r²SCAN run on additional O atom in a-Ta4N5, highest transition state along the easiest infinite diffusion path in a single cell, Ta neighbor distances 1.96/1.96/2.07 Å, no ZPVE (remark: not checked against measurements; for H in metallic glasses such barriers are mostly above the measured ones; a learned potential made the glass) finished: activation energy of permeation (per atom, from triplet O2 gas) = -0.99 eV, activation energy of diffusion = 3.09 eV
PBEsol on rescaled r2SCAN geometries run on additional F atom in a-Ti37Al27C36, highest transition state along the easiest infinite diffusion path in a single cell, Al neighbor distances 1.80/1.81/2.67 Å, no ZPVE (remark: not checked against measurements; for H in metallic glasses such barriers are mostly above the measured ones; a learned potential made the glass) finished: activation energy of permeation (per atom, from F2 gas) = -2.12 eV, activation energy of diffusion = 1.79 eV
PBEsol on rescaled r2SCAN geometries run on additional Cl atom in a-Ta36Si14N50, in one cell, at the highest saddle of the easiest endless path, with nearby atoms Si 2.12, N 2.29, Ta 2.45, Ta 2.85, Ta 3.09 Å away, without zero-point energy (remark: not checked against measurements; for H in metallic glasses such barriers are mostly above the measured ones; a learned potential made the glass) finished: activation energy of permeation (per atom, from Cl2 gas) = 3.48 eV
RPBE on rescaled r2SCAN geometries run on additional B atom in a-Ta2N, in one cell, at the highest saddle of the easiest endless path, with nearby atoms N 1.61, Ta 2.30, Ta 2.39, Ta 2.49, Ta 2.67, Ta 2.68 Å away, without zero-point energy (remark: not checked against measurements; for H in metallic glasses such barriers are mostly above the measured ones; a learned potential made the glass) finished: activation energy of permeation (per atom, from α-rhombohedral B) = 1.42 eV, activation energy of diffusion = 3.04 eV
r²SCAN run on additional O atom in a-Ti35Al15N50, in one cell, at the highest saddle of the easiest endless path, with nearby atoms Ti 1.80, Ti 1.94, N 2.41 Å away, without zero-point energy (remark: not checked against measurements; for H in metallic glasses such barriers are mostly above the measured ones; a learned potential made the glass) finished: activation energy of permeation (per atom, from triplet O2 gas) = -1.64 eV
r²SCAN run on additional H atom in a-Ta4N5, in one cell, at the highest saddle of the easiest endless path, with nearby atoms N 1.35, Ta 1.91, Ta 2.03 Å away, without zero-point energy (remark: not checked against measurements; for H in metallic glasses such barriers are mostly above the measured ones; a learned potential made the glass) finished: activation energy of permeation (per atom, from H2 gas) = 1.45 eV, activation energy of diffusion = 1.93 eV
r²SCAN run on additional H atom in a-WN, in one cell, at the highest saddle of the easiest endless path, with nearby atoms W 1.76, W 1.79, W 1.84, N 2.00 Å away, without zero-point energy (remark: not checked against measurements; for H in metallic glasses such barriers are mostly above the measured ones; a learned potential made the glass) finished: activation energy of permeation (per atom, from H2 gas) = 1.53 eV, activation energy of diffusion = 1.91 eV
PBEsol on rescaled r2SCAN geometries run on additional C atom in a-TiSi, in one cell, at the highest saddle of the easiest endless path, with nearby atoms Si 1.80, Ti 1.99, Ti 2.12, Ti 2.15 Å away, without zero-point energy (remark: not checked against measurements; for H in metallic glasses such barriers are mostly above the measured ones; a learned potential made the glass) finished: activation energy of permeation (per atom, from diamond) = 1.49 eV, activation energy of diffusion = 2.10 eV